- Sr6GeN2 in C2/m: optB88-vdW (remark: doubtful: it includes the strain energy of another functional's geometry) formation energy -0.61 eV/atom
- Pb4SeTeS2 in Cmmm: MS2 (remark: doubtful: it includes the strain energy of another functional's geometry) formation energy -0.44 eV/atom
- Ga5MoSc2 in I4mm, tetragonal: r²SCAN+SOC (remark: doubtful: it includes the strain energy of another functional's geometry) formation energy -0.44 eV/atom
- AsPbSbZn in I212121, orthorhombic: GGA-PBEsol formation energy 0.07 eV/atom
- chalcopyrite CdGeP2 in I-42d, tetragonal: SevenNet-0 (machine-learned potential) formation energy -0.11 eV/atom; vs measured: formation enthalpy = -97.2 kJ/mol
- Ga4LaTi2 in I4/mmm, tetragonal: r²SCAN+SOC (remark: doubtful: it includes the strain energy of another functional's geometry) formation energy -0.54 eV/atom
- Hg3STe2 in Imm2, orthorhombic: LDA formation energy -0.18 eV/atom
- AgAu3Bi4Cs8 in C2/m, monoclinic: GGA-PBEsol formation energy -0.40 eV/atom
- AsLa2Pt in Cmcm, orthorhombic: WC (remark: doubtful: it includes the strain energy of another functional's geometry) formation energy -1.27 eV/atom
- Pd4Sn in Fdd2: HSE (remark: doubtful: it includes the strain energy of another functional's geometry) formation energy -0.52 eV/atom
- La6IrRhO14 in C2/m: LDA (remark: doubtful: it includes the strain energy of another functional's geometry) formation energy -2.99 eV/atom
- chalcopyrite CuGaS2 in I-42d, tetragonal: r²SCAN formation energy -0.72 eV/atom